DFT results

AM05 predicts that CoLaBC (Cc) (remark: doubtful: it includes the strain energy of another functional's geometry) has a formation energy of -0.25 eV per atom.
MACE-MPA-0 (machine-learned potential) gives Au3SnBi3 (R-3) a formation energy of -0.04 eV per atom.
PBEsol gives KNaPH (P3m1) a formation energy of -0.32 eV per atom.
vdW-DF3-opt2 gives Zr2Hf2SiC2 (Cmcm) a formation energy of -0.86 eV per atom.
MS1 gives sodium fluorotitanate (P-31m) a formation energy of -3.23 eV per atom.
optB86b-vdW gives Ag3Pd (Pmmn) (remark: doubtful: it includes the strain energy of another functional's geometry) a formation energy of -0.05 eV per atom.
GAM gives Y4PdNi (C2/c) (remark: doubtful: it includes the strain energy of another functional's geometry) a formation energy of -0.17 eV per atom.
PBEsol gives Mg2Pd2Ag3Au9 (C2) a formation energy of -0.24 eV per atom.
HSE06 predicts that Tl2Na3Br5 (C2/m) has a formation energy of -1.42 eV per atom.
PET-OMAD-S+D3(BJ) (machine-learned potential) gives CuAg2PS4 (I-4) a formation energy of -0.28 eV per atom.
SevenNet-l3i5 (machine-learned potential) predicts that ZnLiRbO2 (I-4m2) has a formation energy of -1.50 eV per atom.
In the lab, Li2WO4 (trigonal, R-3) shows a formation enthalpy of -1604 kJ/mol. HSE06 gives Li2WO4-IV (C2/c) a formation energy of -2.26 eV per atom.
r2SCAN gives SnZnCs2Te2Se2 (C2) a formation energy of -0.89 eV per atom.
LDA predicts that a two-dimensional structure of Mo2S2SeTe (Pm) (1L nanosheet) (remark: doubtful: it includes the strain energy of another functional's geometry) has a formation energy of -0.75 eV per atom.
PBEsol gives Mg2Au4SiGeS6Se2 (Cm) (remark: doubtful: it relaxed to a cell whose proportions differ from the given one's by over 8%) a formation energy of -0.43 eV per atom.
r2SCAN+rVV10 gives AlNi3Nb2 (P63/mmc) a formation energy of -0.35 eV per atom.
mBEEF gives MgBaSi (Pnma) a formation energy of -0.40 eV per atom.
PBEsol predicts that CuAgBaSeS (C2/m) has a formation energy of -0.88 eV per atom.
PBEsol predicts that monoclinic lanthanum tantalate has a formation energy of -3.34 eV per atom.
PBEsol gives V3Ti5O16 (P1) a formation energy of -2.84 eV per atom.
mBEEF gives Ir2Si (Fm-3m) (remark: doubtful: it includes the strain energy of another functional's geometry) a formation energy of -0.44 eV per atom.
r2SCAN predicts that MgCd2Zn2S5 (Imm2) has a formation energy of -1.05 eV per atom.
HSE06 gives InTi2 (P63/mmc) (remark: doubtful: it includes the strain energy of another functional's geometry) a formation energy of -0.15 eV per atom.
LAK predicts that Ge4Sn (C2/m) (remark: doubtful: it includes the strain energy of another functional's geometry) has a formation energy of 0.06 eV per atom.
SevenNet-0+D3(BJ) (machine-learned potential) predicts that a two-dimensional structure of Mo4WS5Se5 (Cm) (1L nanosheet) has a formation energy of -0.78 eV per atom.
rev-vdW-DF2 gives Sn6Se11S (Cm) a formation energy of -0.35 eV per atom.
AM05 gives Cu2BiO3 (P21/c) (remark: doubtful: it includes the strain energy of another functional's geometry) a formation energy of -0.70 eV per atom.
r2SCAN predicts that HfZrO4 (I41md) has a formation energy of -3.74 eV per atom.
vdW-DF3-opt2 gives Al3Cu12Ge (Im-3m) (remark: doubtful: it includes the strain energy of another functional's geometry) a formation energy of -0.13 eV per atom.
LDA predicts that ZrSn2F8 (C2/m) (remark: doubtful: it includes the strain energy of another functional's geometry) has a formation energy of -3.11 eV per atom.
AM05 predicts that Rb3LaCl6 (C2/m) (remark: doubtful: it includes the strain energy of another functional's geometry) has a formation energy of -2.28 eV per atom.
vdW-DF gives CdMgCa4P2As2 (Cm) a formation energy of -1.12 eV per atom.